{"compound": "Ta2Nb4FeIr", "space_group": "#6", "method": "MACE-MPA-0 (machine-learned potential)", "average volume per atom [Å³/atom]": 16.9}
{"compound": "C5FeS5", "space_group": "#15", "method": "HSE06 hybrid DFT", "remark": "doubtful: it includes the strain energy of another functional's geometry", "ΔE_f [eV per atom]": 0.83}
{"compound": "Ta2V2Cr7FeMo4", "space_group": "#121", "method": "SevenNet-l3i5 (machine-learned potential)", "bulk modulus B_0 [GPa]": 255}
{"compound": "MgB2SiN4", "space_group": "#121", "method": "HSE06 hybrid DFT", "electron band mass [m_0]": 0.41}
{"compound": "VScO3", "space_group": "#194", "method": "GGA-PBEsol", "density of electronic states g(E) within roughly 0.2 eV on either side of the Fermi level [states/eV per atom]": 0.867, "degree of spin polarisation around E_F [%]": 100, "largest atomic spin magnetic moment [μ_B]": 1.929}
{"compound": "Ga4AlBN6", "space_group": "#146", "method": "r2SCAN meta-GGA", "c13 [GPa]": 105.7, "c33 [GPa]": 426.6, "c44 [GPa]": 117.4, "polycrystalline Poisson's ratio ν (Hill average)": 0.247, "empirical Vickers hardness estimate [GPa]": 19.88, "longitudinal wave velocity of the polycrystalline aggregate [km/s]": 8.490}
{"compound": "TiSnPtS6", "space_group": "#146", "system": "+1% (0001) biaxial strain", "method": "TASK", "hole effective mass (harmonic mean over directions) [m_0]": 1.164}
{"compound": "GeSc2Te4", "space_group": "#160", "method": "r2SCAN+rVV10", "density of electronic states g(E) within roughly 0.2 eV on either side of the Fermi level [states/eV per atom]": 0.190}
{"compound": "Ru6Pt6CuNi3", "space_group": "#42", "method": "r2SCAN meta-GGA", "calculated E_g [eV]": 0.00}
{"compound": "LaLiCu2Ni2", "space_group": "#164", "system": "-1% (10-10) biaxial strain", "method": "N12", "density of electronic states g(E) within roughly 0.2 eV on either side of the Fermi level [states/eV per atom]": 0.492, "strain energy per atom [meV atom⁻¹]": 0.901, "half-trace of the in-plane stress tensor (compression negative) [GPa]": -0.841}
{"compound": "anosovite-type Ta3N5", "system": "+1% biaxial strain in (100), no Poisson relaxation", "method": "r2SCAN meta-GGA", "strain energy per atom [meV atom⁻¹]": 4.096, "half-trace of the in-plane stress tensor (compression negative) [GPa]": 5.384}
{"compound": "NiPdSi", "space_group": "#129", "method": "TPSS", "calculated E_g [eV]": 0.00}
{"compound": "Ag5Al2", "space_group": "#139", "system": "P = 5 GPa", "method": "MS0", "density of electronic states g(E) within roughly 0.2 eV on either side of the Fermi level [states/eV per atom]": 0.219}
{"compound": "NaLaAg2Cl6", "space_group": "R3", "system": "at 6 GPa", "method": "G0W0+BSE", "remark": "doubtful", "E_b^exc of the direct-exciton ground state [eV]": 0.713, "lowest dipole-allowed exciton energy [eV]": 4.550, "RI at 589 nm (incl. excitons)": 1.863}
{"compound": "Rh4NiCu5", "space_group": "P3m1", "method": "HSE06 hybrid DFT", "density of electronic states g(E) within roughly 0.2 eV on either side of the Fermi level [states/eV per atom]": 0.418, "degree of spin polarisation around E_F [%]": -10.09, "largest atomic spin magnetic moment [μ_B]": 1.197}
{"compound": "CsRb2RhO4", "space_group": "#119", "system": "[001] axis strained uniaxially by -2%", "method": "r2SCAN meta-GGA", "average volume per atom [Å³/atom]": 20.4}
{"compound": "Ca2CdPt4Ge3", "space_group": "#115", "method": "MACE-MPA-0 (machine-learned potential)", "remark": "without LO-TO splitting", "highest phonon wavenumber at q = 0 (without LO–TO splitting) [cm-1]": 226}
{"compound": "C3H5NS2", "space_group": "P-1", "method": "r2SCAN+D3(BJ)", "hole effective mass (harmonic mean over directions) [m_0]": 1.270}
{"compound": "WTa2Se6", "space_group": "#187", "method": "SevenNet-l3i5 (machine-learned potential)", "remark": "doubtful: it includes the strain energy of another functional's geometry", "ΔE_f [eV per atom]": -0.72}
{"compound": "Ag4Mg5Al", "space_group": "#123", "method": "MACE-MPA-0 (machine-learned potential)", "polycrystalline shear modulus in the Voigt-Reuss-Hill approximation [GPa]": 18.46, "Hill-averaged Young's modulus [GPa]": 49.76, "c11 [GPa]": 69.28, "c12 [GPa]": 50.19, "c13 [GPa]": 52.07, "c33 [GPa]": 53.72}
{"compound": "MgMnCuPt", "space_group": "#216", "method": "r2SCAN meta-GGA", "remark": "not the ground state", "c12 [GPa]": 113.4, "c44 [GPa]": 83.25, "largest atomic spin magnetic moment [μ_B]": 4.130, "polycrystalline Poisson's ratio ν (Hill average)": 0.362}
{"compound": "C8H6N2O2S4", "space_group": "P-1", "system": "at 6 GPa", "method": "rVV10", "calculated direct gap E_g,dir [eV]": 0.606}
{"compound": "HfTi2Se6", "space_group": "#12", "method": "SevenNet-l3i5 (machine-learned potential)", "ΔE_f [eV per atom]": -0.99}
{"compound": "Fe8Co4SnGe3", "space_group": "P-43m", "method": "SevenNet-l3i5 (machine-learned potential)", "remark": "without LO-TO splitting", "highest phonon wavenumber at q = 0 (without LO–TO splitting) [cm-1]": 255}